Computed values

With r2SCAN ΔSCF on r2SCAN+rVV10 geometries, we obtain for a surface Zn atom (bonded to 4 O; 1.3 Å below the adsorbate-free surface's top heavy atom) beside intact adsorbed trisilylamine on hydroxylated wurtzite ZnO(0001), with 5.6 bridging OH per nm² (coverage 0.92 per nm²) (remark: its lab check passed, but had no case like this; the slab has an unscreened polarization field; the slab's own field lowers the top's lines by roughly 0.2 eV against the substrate's; at best metastable, as a reacted form is lower; a bond of the surface opens) a ΔEB(Zn 2p3/2) relative to the substrate line of 0.25 eV and an initial-state contribution to the Zn 2p3/2 core-level shift relative to the substrate peak of 0.06 eV.